First-principles data

When GeSY2 [#122] is calculated with DFT (PBEsol), the mean atomic volume is 30.5 Å³/atom.
We ran mBEEF on Ca2Ir [#225] and found that its mean atomic volume is 27.6 Å³/atom.
When Mo3SSe5 [#156] is calculated with DFT (LDA), the mean atomic volume is 18.9 Å³/atom.
We ran DFT (LDA) on AsB5N2P2 [#44] and found that its mean atomic volume is 9.2 Å³/atom.
When Hf2S4SeTeZr [#8] is calculated with HSE06+D3(BJ), the mean atomic volume is 23.2 Å³/atom.
We ran hybrid DFT (HSE06) on ZrMnCoGe [F-43m] (+1.5% biaxial strain in the (001) plane) and found that its mean atomic volume is 13.7 Å³/atom.
When SSe5TiZr2 [#8] (at p = 2 GPa) is calculated with DFT (LDA), the mean atomic volume is 21.1 Å³/atom.
We ran BEEF-vdW on CoMnNi4 [#25] and found that its mean atomic volume is 11.5 Å³/atom.
We ran DFT (PBEsol) on KLiS [#129] and found that its mean atomic volume is 21.0 Å³/atom.
When PtS4Se2Ti2 [#156] is calculated with rVV10, the mean atomic volume is 20.7 Å³/atom.
We ran DFT (r2SCAN) on Cd2CsP2Rb [#99] and found that its mean atomic volume is 29.0 Å³/atom.
We ran hybrid DFT (HSE06) on Cu2In [C2/c] and found that its mean atomic volume is 15.3 Å³/atom.
When Mn6N [#162] (-0.8% isotropic strain within the (0001) plane) is calculated with DFT (r2SCAN), the mean atomic volume is 9.7 Å³/atom.
When AgAuZn2Zr2 [#187] (at p = 2.5 GPa) is calculated with hybrid DFT (HSE06), the mean atomic volume is 17.5 Å³/atom.
When potassium phosphide [#194] (+3.6% isotropic strain within the (0001) plane) is calculated with DFT (PBEsol), the mean atomic volume is 36.5 Å³/atom.
When AlMg4Sn [#123] is calculated with DFT (LDA), the mean atomic volume is 24.4 Å³/atom.
We ran DFT (r2SCAN) on CdMg4S5 [#119] and found that its mean atomic volume is 23.1 Å³/atom.
When Al2NbTi3W2 [#107] is calculated with DFT (PBEsol), the mean atomic volume is 16.0 Å³/atom.
We ran DFT (LDA) on C4NbTi3 [#65] and found that its mean atomic volume is 10.1 Å³/atom.
When CuGeInS4 [#82] (+2% isotropic strain within the (100) plane) is calculated with DFT (r2SCAN), the mean atomic volume is 22.8 Å³/atom.
We ran r²SCAN+D3(BJ) on Cl6K2RbSc [#148] and found that its mean atomic volume is 31.3 Å³/atom.
We ran DFT (r2SCAN) on CsCl3 [R-3m] and found that its mean atomic volume is 32.3 Å³/atom.
We ran DFT (PBEsol) on Ag2HgSnTe4 [#121] and found that its mean atomic volume is 32.9 Å³/atom.
When AsBiGa2 [#122] is calculated with PET-OMat-S (machine-learned potential), the mean atomic volume is 28.3 Å³/atom.